| Compound | Space group | System | Method | Remark | Result |
|---|---|---|---|---|---|
| TaS2 | R-3m | Te substituting for S (site 2 of 2), 1 in 16 | HISS | - | density of electronic states g(E) within roughly 0.4 eV on either side of the Fermi level 0.356 states/eV per atom |
| CdI2-type silicon disulfide | P3̄m1, #164 | substitutional C on the S site, site fraction 1/48 | SevenNet-l3i5+D3(BJ) (machine-learned potential) | - | ΔE_sub 3.82 eV |
| o-silicon diphosphide | Pnma, #62 | - | EV93 | doubtful | hole effective mass (harmonic mean over directions) 0.811 m_0 |
| Ir4CuAuZn6 | C2/m | - | HSE06 | - | computed band gap E_g 0.00 eV |
| AuYO₂ | R3̄m, #166 | - | r2SCAN+D3(BJ) | - | average electron effective mass 0.41 m_0 |
| Al₃Ga₃P₅Sb | P3m1, #156 | neutral missing P atom (site 1 of 5), 36 atoms per supercell, pure elements as reference | LDA | doubtful: it includes the strain energy of another functional's geometry | ΔE_f 4.11 eV |
| HfSnPtSe6 | - | Sb substituting for Sn in a sheet, 1 in 4 | r2SCAN | - | total spin moment per cell 1 μB; maximum site-projected spin moment 0.109 μB |
| ullmannite-type IrSbSe | - | - | revTPSS | doubtful: it includes the strain energy of another functional's geometry | ΔH_f -0.44 eV atom⁻¹ |
| Si5GeSn4 | I-4m2 | B substituting for Si (site 3 of 3), 1 in 15 | r2SCAN | - | ΔE_sub 1.25 eV |
| Ni₂RhNb | Pmmn, #59 | substitutional Ru on the Rh site, site fraction 1/8 | r2SCAN | - | density of electronic states g(E) within roughly 0.4 eV on either side of the Fermi level 0.652 states/eV per atom |
| Zr₅C₄N | C2/m, #12 | substitutional O on the C site (site 2 of 2), site fraction 1/12 | PBEsol | - | ΔE_sub -4.33 eV |
| Ga₂InBaGe | C2, #5 | (100) facet, film thickness 4.8 Å | HSE06 | - | vacuum work function 3.75 eV |
| Zn₂MgS₂Se | Imm2, #44 | (100) facet, film thickness 9.7 Å | PBEsol | - | electron affinity 3.60 eV |
| TaTiHf₂S₂Te₅Se | Pm, #6 | - | TPSS | - | computed band gap E_g 0.00 eV |
| hexagonal YGaO3 | P63cm | Se substituting for O (site 3 of 4), 1 in 18 | GW (G₀W₀@r2SCAN) | - | computed widest gap in the density of states around E_F 4.253 eV; computed E_gap (HOMO-LUMO) 4.253 eV |
| Ru₃NbSi₂ | P4/mmm, #123 | substitutional Mo on the Nb site, site fraction 1/4 | PBEsol | - | density of electronic states g(E) within roughly 0.4 eV on either side of the Fermi level 0.544 states/eV per atom |